## dinickel germanide (space group P6₃/mmc, no. 194)
DFT-LDA results
density of electronic states g(E) within roughly 0.2 eV on either side of the Fermi level: 0.576 states/eV per atom

## SSe₃Te₂Zr₃, two-dimensional crystal
optB88-vdW results
density of electronic states g(E) within roughly 0.2 eV on either side of the Fermi level: 0.186 states/eV per atom

## dihafnium nitride (space group P4₂/mnm, no. 136), uniaxial [001] strain of +1%
DFT (PBE) results
density of electronic states g(E) within roughly 0.2 eV on either side of the Fermi level: 0.434 states/eV per atom
E_strain: 1.636 meV/atom
axial stress under uniaxial loading (tensile positive): 3.452 GPa

## rock-salt argentous fluoride
DFT-LDA results
density of electronic states g(E) within roughly 0.2 eV on either side of the Fermi level: 0.616 states/eV per atom
mean carrier speed at the Fermi energy: 2.002 10⁵ m/s

## Te (space group Pm-3m)
PBE+D3(BJ) results
density of electronic states g(E) within roughly 0.2 eV on either side of the Fermi level: 0.541 states/eV per atom
mean carrier speed at the Fermi energy: 16.19 10⁵ m/s

## CoPt3GeSi3 (space group Pm)
DFT (PBEsol) results
density of electronic states g(E) within roughly 0.2 eV on either side of the Fermi level: 0.282 states/eV per atom

## AuCl₆LiTa (space group R3, no. 146), at a pressure of 1 GPa
DFT-LDA results
density of electronic states g(E) within roughly 0.2 eV on either side of the Fermi level: 0.614 states/eV per atom

## cubic BaFeO₃, +1% equibiaxial strain in (001), other strain components zero
r2SCAN meta-GGA results
density of electronic states g(E) within roughly 0.2 eV on either side of the Fermi level: 0.135 states/eV per atom
spin polarization ratio near the Fermi energy: 58.68 %
largest local spin magnetic moment μ_spin: 3.428 μ_B